DFT results

Compound, System, Method, Remark, Result
surface reaction SiH2I2* → SiH2I* + I* on the silicon-terminated (111) face of C54-phase TiSi2 at an initial CH3CH(CH3)O coverage of 4.4 per nm², 1.36 nm² cell, rev-vdW-DF2, "this method missed its lab check on clean surfaces' barriers; the surface itself rearranges; the layer rearranges into a lower form than its reference; an adsorbed state may be short-lived; the layer has a lower arrangement that the search missed; counts from the reactant's rearranged layer; the top may be too high, as its layer is in a higher form than the reactant's; the search may have missed a lower arrangement of the layer; getting through the layer probably has a higher barrier; no saddle, and the path may rise further", energy of the proposed path's top above the adsorbed reactant 1.23 eV
*PF3 → *PF2 + *F on Ni2Al3(10-11) (Al-terminated), -, r²SCAN+rVV10//rev-vdW-DF2, "the same calculation in rev-vdW-DF2 missed its lab check; an adsorbate has partly split; no saddle, as the path falls straight to the products; further bonds break past the saddle; the top lies below the separated reactants or products", energy of the proposed path's top above the adsorbed reactant -0.02 eV
SiI3* → SiI2* + I* on Co/Si-terminated CoSi2(110), -, r²SCAN+rVV10//rev-vdW-DF2, "the same calculation in rev-vdW-DF2 missed its lab check; no saddle, as the path falls straight to the products; the top lies below the separated reactants or products", energy of the proposed path's top above the adsorbed reactant -0.02 eV
"loss of one H atom from adsorbed SiH4 to the Ru(10-15) surface, leaving SiH3* and H*, at a silicon precoverage of 5.9 atoms per nm²", 1.35 nm² cell, rev-vdW-DF2, this method missed its lab check on clean surfaces' barriers; it may split as it lands; no saddle was found on the path, energy of the proposed path's top above the adsorbed reactant 0.00 eV
AlH3I* → AlH2I* + H* on Al/Cu-terminated θ-CuAl2(101), -, RPBE//rev-vdW-DF2, no saddle was found on the path, energy of the proposed path's top above the adsorbed reactant 0.12 eV
reaction Rh(MeCp)(chd)* → Rh(chd)* + (MeCp)* on Rh(211) precovered with 1.7 (MeCp) per nm², "1.78 nm² cell, chd: 1,3-cyclohexadiene", rev-vdW-DF2, "this method missed its lab check on clean surfaces' barriers; an adsorbed state may be short-lived; the layer has a lower arrangement that the search missed; the barrier may be far too high, as the top wasn't joined to the reactant; no saddle, as the path falls straight to the products", energy of the proposed path's top above the adsorbed reactant 0.38 eV
the reaction Al(CH3CH(CH2)CH3)I2* → Al(CH3CH(CH2)CH3)I* + I* on Al/Cu-terminated η2-CuAl(001) (axes b < c < a), -, rev-vdW-DF2, this method missed its lab check; no saddle was found on the path, energy of the proposed path's top above the adsorbed reactant 0.38 eV; energy of the proposed path's top relative to the gas-phase reactant -2.09 eV
dissociation of Al(CH3)2Cl* into Al(CH3)Cl* and CH3* on the Al-terminated RuAl(100) slab precovered by CO at 11.2 per nm², 1.07 nm² cell, RPBE//rev-vdW-DF2, "the layer rearranges into a higher form than its reference, and a lower one may exist; the barrier may be far too high, as the top wasn't joined to the reactant; no saddle, as the path falls straight to the products; the reactant is unbound in this method, so this means little", energy of the proposed path's top above the adsorbed reactant 6.10 eV
reaction MoO2(acac)2* → MoO2(acac)* + acac* on Mo(110) precovered with 3.4 C2H5 per nm², "1.75 nm² cell, acac: acetylacetonate", optB88-vdW//rev-vdW-DF2, "the same calculation in rev-vdW-DF2 missed its lab check on clean surfaces' barriers; the barrier may be far too high, as the path may not begin at the reactant's lowest pose; the barrier may be far too high, as the top wasn't joined to the reactant; no saddle, as the path falls straight to the products", energy of the proposed path's top above the adsorbed reactant 0.57 eV; energy of the proposed path's top relative to the gas-phase reactant -4.61 eV
reaction TaCp(NH)* → Ta(Cp)* + NH* on N-terminated ε-TaN(10-11), -, optB88-vdW//rev-vdW-DF2, the same calculation in rev-vdW-DF2 missed its lab check; no saddle was found on the path, energy of the proposed path's top above the adsorbed reactant 0.46 eV
the reaction Mo(NH3)P* → Mo(NH3)* + P* on Mo/N-terminated β-Mo2N(001), -, rev-vdW-DF2, this method missed its lab check; an earlier saddle may be higher; no saddle was found on the path, energy of the proposed path's top above the adsorbed reactant 0.50 eV
reaction IrCl(CO)3* → IrCl(CO)2* + CO* on Si-terminated IrSi(011) (axes b < a < c) precovered with 7.6 I per nm², 1.57 nm² cell, RPBE//rev-vdW-DF2, "no saddle was found on the path; the reactant is unbound in this method, so this means little", energy of the proposed path's top above the adsorbed reactant 0.70 eV
elementary step *Mo(N(CH3)2)4 → *Mo(N(CH3)2)3 + *N(CH3)2 over the Si-terminated Mo5Si3 (110) facet, -, r²SCAN+rVV10//rev-vdW-DF2, "the same calculation in rev-vdW-DF2 missed its lab check; the barrier may be far too high, as the top wasn't joined to the reactant; no saddle, as the path falls straight to the products", energy of the proposed path's top above the adsorbed reactant 0.05 eV; energy of the proposed path's top relative to the gas-phase reactant -2.67 eV
SiH2Cl2* dissociation to SiHCl2* + H* on the (10-12) face of Si-terminated NbSi2 carrying 7.8 CH3 per nm², 1.53 nm² cell, r²SCAN+rVV10//rev-vdW-DF2, "the same calculation in rev-vdW-DF2 missed its lab check on clean surfaces' barriers; the surface itself rearranges; it may split as it lands; the layer rearranges into a higher form than its reference, and a lower one may exist; may include a further rebuilding of the surface; the barrier may be far too high, as the top wasn't joined to the reactant; no saddle, as the path falls straight to the products", energy of the proposed path's top above the adsorbed reactant 0.72 eV
the reaction SiCl2CH3* → SiClCH3* + Cl* on Si/Ti-terminated Ti5Si3(0001), -, RPBE//rev-vdW-DF2, the program warned about an electronic state; no saddle was found on the path, energy of the proposed path's top above the adsorbed reactant 0.48 eV
AlI3* → AlI2* + I* on Al/Rh-terminated RhAl(110), -, RPBE//rev-vdW-DF2, "it probably has a faster way to split; no saddle, as the path falls straight to the products; the top lies below the separated reactants or products", energy of the proposed path's top above the adsorbed reactant -0.20 eV